Calculated properties

r2SCAN on r2SCAN+rVV10 geometries run on organosilicate glass (SiCOH) with two methyl groups to three Si (modelled as Si27C18O45H54), reaction Si-CH3 + NH3 → Si-NH2 + CH4 of one molecule with one Si-CH3 bond, at one 1.83 Å bond picked for a low product, with the attacked Si bonded to 3 O and 1 C, and the leaving C to 3 H and 1 Si at angles of 110°, 111° and 113° to the bond (remark: barely checked against measurements; the glass is a bond-switching model; probably about 0.2 eV too low, to judge by coupled cluster on molecules) finished: transition-state energy (relative to the free gas and the empty glass) = 2.15 eV, activation barrier (from the molecule's lowest state beside the bond) = 2.20 eV
transition-state theory on HSE06-D3(BJ)//r2SCAN+rVV10 run on methylated a-SiO2 (SiOCH model) with 2.8 Si-CH3 and 1.4 OH per nm², reaction toluidine → C7H8N* + H* (by N-H scission, opening one of the surface's Si-O bonds; toluidine = p-toluidine), 1.45 nm² cell, gas at 10 Pa (remark: r2SCAN+rVV10 missed its lab check on sticking probabilities; one patch of a glass that a learned potential made; the product can fall back, so it assumes a further step that takes 1 s; the slab may have a lower form; with estimated vibrations) finished: log10 of the net rate per site in s⁻¹, ignoring competing reactions (150 °C) = -19.2, log10 of the net rate per site in s⁻¹, ignoring competing reactions (250 °C) = -18.4, log10 of the net rate per site in s⁻¹, ignoring competing reactions (350 °C) = -17.9, log10 of the net rate per site in s⁻¹, ignoring competing reactions (450 °C) = -17.5
DFT-HSE06 run on 2H-tungsten diselenide in P6_3/mmc, Zn_W finished: zero phonon line (hole capture at charge -2) = 1.15 eV, relaxation energy (hole capture at charge -2) = 0.04 eV, emission peak if radiative (hole capture at charge -2) = 1.12 eV, emission width at 300 K (hole capture at charge -2) = 0.10 eV
r2SCAN+rVV10 run on a-Ta2O5 with a surface OH coverage of 4.7 per nm², bis(tert-butylimido)bis(dimethylamido)molybdenum adsorbed, 1.27 nm² cell (remark: a lower, reacted state exists; crowded by its periodic images; one patch of a glass that a learned potential made; the slab has a lower form) finished: shortest distance from the molecule's N to the surface's Ta = 2.17 Å, shortest distance from the molecule's Mo to the surface's O = 2.21 Å, elongation of the molecule's most stretched Mo-N bond on adsorption = 15 %, net Bader charge of the adsorbed molecule = 0.18 e
DFT-HSE06 run on ZB indium arsenide, Ni_In (remark: spin-orbit coupling matters here, and is left out; may be too deep; less sure for a partly filled d or f shell; this method missed its lab check) finished: transition level above valence band (0/-1) = 0.19 eV, transition level below conduction band (0/-1) = 0.24 eV
transition-state theory on ωB97M-V//r2SCAN+rVV10 run on a-HfO2 with a surface OH coverage of 6.7 per nm², reaction [C6H5S]* + HfCl4 → Cl* + [C6H5S]HfCl3 at a full inhibitor layer of benzenethiol (bound by PhSH + OH* → C6H5S* + H2O; 4.2 per nm²), less one molecule per cell,, 1.19 nm² cell, gas at 10 Pa (remark: not checked against measurements; from a constrained structure, not a true saddle; in the adsorbed product the ligand only bridges to the surface; one patch of a glass that a learned potential made; the products lie above the transition state; with estimated vibrations) finished: log10 of the net rate per site in s⁻¹, ignoring competing reactions (150 °C) = 0.2, log10 of the net rate per site in s⁻¹, ignoring competing reactions (250 °C) = 3.5, log10 of the net rate per site in s⁻¹, ignoring competing reactions (350 °C) = 3.5
r2SCAN + T-matrix and Boltzmann transport run on indium gallium zinc oxide (ZnInGaO4) in R3m, As_Ga, ordered model, neutral, 1e20 defects/cm³, averaged over directions (remark: this method missed its lab check; the real, disordered material conducts heat much less well; rough, as an atom is too loosely held to be harmonic) finished: lattice thermal conductivity at 300 K (with only the defect's mass change) = 24.8 W/(m K), lattice thermal conductivity at 300 K (with only the defect's force-constant change) = 16.8 W/(m K)
ωB97X-D3(BJ) run on gaseous BFCl⁺, singlet, cation of: chlorofluoroboron finished: harmonic wavenumber (mode 1 of 4 in ascending order) = 397 cm-1, harmonic wavenumber (mode 2 of 4 in ascending order) = 400 cm-1, harmonic wavenumber (mode 3 of 4 in ascending order) = 743 cm-1, harmonic wavenumber (mode 4 of 4 in ascending order) = 1828 cm-1
harmonic transition-state theory on RPBE//rev-vdW-DF2 run on Al(CH3)I2* → Al(CH3)I* + I* on Mo(110) (remark: a bond is so stretched that an adsorbate may be little more than its pieces; a pose with a barely broken bond is lower; the path may not begin at the reactant's pose) finished: log10 of the forward rate constant in s⁻¹ (200 °C) = -15.9, log10 of the forward rate constant in s⁻¹ (300 °C) = -10.9, log10 of the forward rate constant in s⁻¹ (400 °C) = -7.3
RPBE//rev-vdW-DF2 run on PF3-covered Ni/Si-terminated NiSi(010) (b < a < c setting), 1.16 nm² cell (remark: not checked against measurements) finished: mean adsorption energy per adsorbate (negative if bound) (0.9 per nm²) = -0.49 eV, mean adsorption energy per adsorbate (negative if bound) (1.7 per nm²) = -0.49 eV, mean adsorption energy per adsorbate (negative if bound) (2.6 per nm²) = -0.48 eV, mean adsorption energy per adsorbate (negative if bound) (3.5 per nm²) = -0.37 eV, mean adsorption energy per adsorbate (negative if bound) (6.1 per nm²) = 0.12 eV
scalar-relativistic r2SCAN run on Ni + Ni system (two neutral atoms in free space), lowest electronic state found, head-on collision, by centre-of-mass energy (remark: not checked against measurements) finished: distance of closest approach (at 1000 eV) = 0.527 Å, distance of closest approach (at 3000 eV) = 0.3769 Å
LAK + Landauer transport run on B interstitial at a (113) twin boundary in C54-phase TiSi2, 2.79 solute atoms per nm², with a the shortest axis and c the longest (remark: the same calculation in r2SCAN missed its lab check on pure metals' clean boundaries; may not be converged) finished: specific resistance added to the clean boundary's = 0.010 fΩ m², specific resistance = 1.67 fΩ m², mean electron reflection probability = 50.2 %, Landauer conductance per area = 0.3009 ×10¹⁵ S/m²
DD-PBE0 on HSE06 geometries run on HZO (HfZrO4) in Pc, Al_Hf, polar orthorhombic phase, Hf and Zr in alternate (001) planes, charge +1, spin 1, about C1 symmetry, nucleus: Hf with 7 O at 2.02 to 2.23 Å, 3.73 Å from the atom with the most spin (remark: a lower, rearranged state exists; the isotropic part lacks core polarization) finished: isotropic ¹⁷⁷Hf hyperfine coupling a = -12.2 MHz, axial ¹⁷⁷Hf hyperfine coupling b (A∥ = a + 2b) = -0.29 MHz
r2SCAN+rVV10//rev-vdW-DF2 run on an adlayer of atomic N on Ni(111), 0.85 nm² cell (remark: not checked against measurements; lies above a mixture of thinner and denser layers in rev-vdW-DF2; its magnetic state may differ from rev-vdW-DF2's) finished: mean formation energy per adsorbate (11.8 per nm², against N2(g)) = 0.20 eV, mean formation energy per adsorbate (17.7 per nm², against N2(g)) = 1.18 eV
r2SCAN+rVV10 run on substrate-free ZrO2 film 6 cation layers thick, cut parallel to the (101) plane of the tetragonal P42/nmc crystal, indexed on a 3.6 × 3.6 × 5.2 Å cell, bare, doped with 1 Ti for Zr per 45 Å² cell, dopants in the second cation layer (remark: this method missed its lab check) finished: segregation energy from the film's middle (negative if favorable) = -0.106 eV per Ti
r2SCAN+rVV10 run on clean Si0.5Ge0.5(001)-2×1, band of the antisymmetric Ge-H stretch of GeH3 bonded to Si (one mode per cell) at the reacting site after the step GeH4(g) → GeH3* + H* (at the two atoms of one dimer (bare Si and bare Si)), 2.5 nm² cell (remark: the product may have lower forms) finished: mean length of the stretching bonds = 1.529 Å, Cartesian force constant between the bond's two atoms (along the bond) = 15.7 eV/Å²
r2SCAN + harmonic transition-state theory run on vanadium disilicide (VSi2) in P6_222, diffusion of interstitial hydrogen, no tunneling, direction unspecified (remark: not checked against measurements) finished: ratio of deuterium's diffusivity to hydrogen's (100 °C) = 0.65, ratio of deuterium's diffusivity to hydrogen's (400 °C) = 0.71, ratio of deuterium's diffusivity to hydrogen's (800 °C) = 0.71
transition-state theory on optB88-vdW//r2SCAN+rVV10 run on bare Co(0001), MoO2Cl2 adsorbed on a full inhibitor layer of acetic acid (bound by AcOH → C2H3O2* + ½ H2; 6.8 per nm²), 1.47 nm² cell (remark: not checked against measurements; the adsorbed precursor is ionized, so this holds only at about one per cell; with estimated vibrations) finished: Arrhenius activation energy of molecular desorption (400 °C) = 0.59 eV, log10 of the rate constant of molecular desorption in s⁻¹ (250 °C) = 10.7, log10 of the rate constant of molecular desorption in s⁻¹ (400 °C) = 12.0, log10 of the rate constant of molecular desorption in s⁻¹ (550 °C) = 12.8
optB88-vdW//rev-vdW-DF2 run on dissociation step *SiH2(CH3)2 → *SiH2CH3 + *CH3 on the (111) facet of Ir (remark: the same calculation in rev-vdW-DF2 missed its lab check; it probably has a faster way to split; no saddle was found on the path; a reactant or product has no intact minimum; further bonds break past the saddle) finished: energy of the proposed path's top relative to the gas-phase reactant = -0.40 eV
PBEsol + Landauer transport run on Ag at the Σ5 (310)[001] symmetric tilt grain boundary in fcc Cu, substituting for Cu, 1.24 solute atoms per nm² (remark: the same calculation in r2SCAN missed its lab check on pure metals' clean boundaries) finished: specific resistance added to the clean boundary's = 0.005 fΩ m², specific resistance = 0.157 fΩ m², mean electron reflection probability = 15.2 %, Landauer conductance per area = 0.9723 ×10¹⁵ S/m²
ωB97M-V/SMD//B3LYP-D4 with 12 explicit outer waters and a learned potential's vibrations run on aqueous conversion of [Hf(NO3)(OH)3(H2O)3] (capped octahedral, singlet, ligand bound by 1 O) to [Hf(NO3)(OH)3(H2O)2] (octahedral, singlet, ligand bound by 1 O), balanced by liquid water; ligand, in any protonation state: nitrate (remark: not checked against measurements; unsure by about 10 kJ/mol) finished: standard Gibbs energy change at 25 °C = 14.0 kJ/mol
transition-state theory on r2SCAN+rVV10 run on hydrogenated amorphous silicon, with 10% H (modelled as H12Si108), reaction Si-H + H2O → Si-OH + H2 of one molecule with one Si-H bond, at one 1.49 Å bond picked as typical, with the attacked Si bonded to H at 1.49, H at 1.49, Si at 2.30 and Si at 2.30 Å, and the leaving H to 1 Si (remark: not checked against measurements; a learned potential made the glass; may be several orders of magnitude too high; no tunnelling or back reaction) finished: log10 of the rate constant in s⁻¹ (once the molecule is beside the bond, 25 °C) = -5.6
rev-vdW-DF2 run on palladium silicide (Pd2Si) in P-62m, (10-11) facet, outer planes as cut: Pd/Pd/Pd/Pd at depths of 0.0/0.5/0.8/1.1 Å (remark: not checked against measurements) finished: work function = 4.8 eV [experimental value: Pd2Si (P-62m): work function = 5.1 eV]
PBE0-D3(BJ)//ωB97X-D3(BJ) run on gas-phase dissociative electron attachment e⁻ + Hdmpd → CH3CCHC(CH2)CH3 + CH3⁻, parent molecule: 2,4-dimethyl-1,3-pentadiene (remark: not checked against measurements) finished: thermochemical threshold energy at 0 K = 4.02 eV
PBE0-D3(BJ) run on gaseous ZnMeCl finished: Zn-C distance (centre to ligand) = 1.910 Å, Zn-Cl distance (centre to ligand) = 2.090 Å, intrinsic atomic orbital charge on the central Zn = 1.23 e, Bader charge on the central Zn = 0.93 e
r2SCAN + Boltzmann transport run on Cu1 In1 Pt2 in P4/mmm (remark: this method missed its lab check) finished: phonon-limited resistivity at 673 K (along a) = 20.4 μΩ cm, phonon-limited resistivity at 673 K (along c) = 12.1 μΩ cm, phonon-limited resistivity at 673 K (averaged over directions) = 16.6 μΩ cm
ωB97M-V//ωB97X-D3(BJ) run on gas-phase dissociation SiMe2(SMe)⁺ → SiMe(SMe) + CH3⁺ (remark: not checked against measurements) finished: dissociation energy at 0 K = 5.88 eV
r2SCAN+SOC run on rhodium diselenide (RhSe2) in Pnma, r2SCAN structure, axes b < c < a (remark: it has a gap, or nearly one, in some functional, so may be no metal) finished: mean Fermi velocity = 1.70 ×10⁵ m/s
transition-state theory on r2SCAN+rVV10 run on AlN(0001) with a mixed 3:1 NH2:NH3 termination, one group on every top Al atom, reaction N-H* + Si(nPr)(OMe)3 → N-Si(nPr)(OMe)2* + MeOH (Si(nPr)(OMe)3 = trimethoxy(propyl)silane), 1.00 nm² cell, gas at 10 Pa (remark: this method missed its lab check on sticking probabilities; a higher saddle may lie on the way; the polar slab has an unscreened field) finished: log10 of the net rate per site in s⁻¹, ignoring competing reactions (150 °C) = -14.7, log10 of the net rate per site in s⁻¹, ignoring competing reactions (250 °C) = -12.8, log10 of the net rate per site in s⁻¹, ignoring competing reactions (350 °C) = -11.5, log10 of the net rate per site in s⁻¹, ignoring competing reactions (450 °C) = -10.5
ωB97M-V//ωB97X-D3(BJ) run on the gas-phase dissociation Ru(CO)4(PH3)⁺ → Ru(CO)3(PH3) + CO⁺ (remark: not checked against measurements) finished: dissociation energy at 0 K = 8.64 eV
RPBE + transition-state theory with r2SCAN vibrations run on hafnium disilicide (HfSi2) in Cmcm, 0.2 at.% excess Hf (remark: the same calculation in r2SCAN missed its lab check on diffusion in compounds; a lower path may exist) finished: Arrhenius activation energy at 300 °C of the net-transport (not tracer) diffusivity of Si (along b) = 1.64 eV, log10 of the net-transport (not tracer) diffusivity of Si in cm²/s at 100 °C (along b) = -25.0, log10 of the net-transport (not tracer) diffusivity of Si in cm²/s at 300 °C (along b) = -17.3, log10 of the net-transport (not tracer) diffusivity of Si in cm²/s at 400 °C (along b) = -15.2
r2SCAN + one-dimensional multiphonon theory with HSE06 coupling run on 4H-SiC in P63mc, Si on C's site, on the quasi-cubic site of C, net spin 1 μB at charge +1 and 0 μB at charge 0 (remark: near or past the s-wave limit, so it only shows fast capture; such values missed their lab check badly, and real capture can be far faster) finished: direct multiphonon capture cross-section at 300 K (hole capture at charge 0) = 1.5e-14 cm²